Crystal	Space group	Method	Remark	Formation energy from the elements [eV/atom]
In2Cu2AgAu2	C2/m	PET-OMAD-S (machine-learned potential)	-	-0.06
FeCoAl2	P4/mmm	RPA@PBEsol	doubtful: it includes the strain energy of another functional's geometry	-0.37